rSCAN predicts that trigonal Se (P3_121) has a calculated largest energy gap near the Fermi level of 1.096 eV and a calculated HOMO-LUMO gap of 1.096 eV. In experiments on it, the band gap is 1.74 eV (hexagonal, 300 K, direct).

HSE06 predicts that AuCl3Fr (I4/mmm) has a calculated largest energy gap near the Fermi level of 2.012 eV and a calculated HOMO-LUMO gap of 1.966 eV.